InGaZnO4 with an amorphous structure, O atom (neighbours Zn at 1.93 Å (which has 4 O), Ga at 1.96 Å (4 O), Zn at 2.01 Å (5 O), In at 2.21 Å (6 O); 2.51 Å from the defect) at interstitial H (charge -1; as H on metal; nearest metals Ga at 1.7 Å, Zn at 1.7 Å, Zn at 2.8 Å, Ga at 3.1 Å and Zn at 3.2 Å) by LAK on r²SCAN geometries (remark: such values missed their lab check; a learned potential made the glass; usually not the lowest form at this charge; the sign means little, as η is near 1) → quadrupole coupling C_Q of ¹⁷O 1.67 MHz, field-gradient asymmetry η 0.98